G0W0 with the Bethe-Salpeter equation (from r²SCAN) gives CaTi₂SnO₆ (calcium titanium tin oxide) (space group Amm2, orthorhombic) a theoretical optical bandgap at the G0W0/BSE level of 3.22 eV, a lowest direct exciton energy (G0W0+BSE) of 3.22 eV and a theoretical electron–hole binding energy counted in the optical gap E_opt of 0.35 eV.

G0W0 with the Bethe-Salpeter equation (from r²SCAN) predicts that α-quartz-type AlPO₄ has a theoretical optical bandgap at the G0W0/BSE level of 8.56 eV, a lowest direct exciton energy (G0W0+BSE) of 8.65 eV and a theoretical electron–hole binding energy counted in the optical gap E_opt of 1.14 eV. In the lab, AlPO4 (phase not stated) shows an optical gap of 8.1 eV.

G0W0 with the Wannier-Mott model (from r²SCAN) predicts that Mg2HgZn2Se5 (space group I-4m2) (remark: with the binding by the Wannier-Mott model) has a theoretical optical bandgap at the G0W0/BSE level of 2.19 eV and a lowest direct exciton energy (G0W0+BSE) of 2.19 eV.

G0W0 with the Wannier-Mott model (from r²SCAN) gives AgMg2GaS4 (space group I-42m) (remark: estimated for the indirect exciton, with the direct one at 3.69 eV, and with the binding by the Wannier-Mott model) a theoretical optical bandgap at the G0W0/BSE level of 3.60 eV.

G0W0 with the Bethe-Salpeter equation (from r²SCAN) gives GaAl₂P₃O₁₂ (space group C2, monoclinic) (remark: estimated for the indirect exciton, with the direct one at 7.89 eV) a theoretical optical bandgap at the G0W0/BSE level of 7.77 eV.

G0W0 with the Bethe-Salpeter equation (from r²SCAN) predicts that BaGa2GeS6 (space group P1) has a theoretical optical bandgap at the G0W0/BSE level of 4.03 eV, a lowest direct exciton energy (G0W0+BSE) of 4.03 eV and a theoretical electron–hole binding energy counted in the optical gap E_opt of 0.39 eV. In experiments on BaGa2GeS6 (trigonal, R3), the band gap is 3.26 eV.

G0W0 with the Bethe-Salpeter equation (from r²SCAN) gives Ba3SiO5 (space group I4/mcm) a theoretical optical bandgap at the G0W0/BSE level of 5.11 eV, a lowest direct exciton energy (G0W0+BSE) of 5.13 eV and a theoretical electron–hole binding energy counted in the optical gap E_opt of 0.65 eV.

G0W0 with the Bethe-Salpeter equation (from r²SCAN) predicts that ZnTaO₃ (zinc tantalum oxide) (space group P-1, triclinic) has a theoretical optical bandgap at the G0W0/BSE level of 2.87 eV, a lowest direct exciton energy (G0W0+BSE) of 2.97 eV and a theoretical electron–hole binding energy counted in the optical gap E_opt of 0.36 eV.

G0W0 with the Bethe-Salpeter equation (from r²SCAN) gives Al₆Na₈Si₆O₂₅ (space group P23, cubic) a theoretical optical bandgap at the G0W0/BSE level of 2.85 eV, a lowest direct exciton energy (G0W0+BSE) of 2.86 eV and a theoretical electron–hole binding energy counted in the optical gap E_opt of 1.07 eV.

G0W0 with the Wannier-Mott model (from r²SCAN) gives chalcopyrite InLiSe₂ (space group I-42d, tetragonal) (remark: with the binding by the Wannier-Mott model) a theoretical optical bandgap at the G0W0/BSE level of 3.02 eV and a lowest direct exciton energy (G0W0+BSE) of 3.02 eV. In experiments on InLiSe2 (Pna21), the band gap is 2.83 eV (298 K).

G0W0 with the Bethe-Salpeter equation (from r²SCAN) predicts that NbBO₄ (space group I4₁/amd, tetragonal) has a theoretical optical bandgap at the G0W0/BSE level of 3.85 eV, a lowest direct exciton energy (G0W0+BSE) of 3.85 eV and a theoretical electron–hole binding energy counted in the optical gap E_opt of 0.50 eV.

G0W0 with the Wannier-Mott model (from r²SCAN) predicts that BaB₂Se₆ (space group Cmce, orthorhombic) (remark: with the binding by the Wannier-Mott model) has a theoretical optical bandgap at the G0W0/BSE level of 2.95 eV and a lowest direct exciton energy (G0W0+BSE) of 2.95 eV.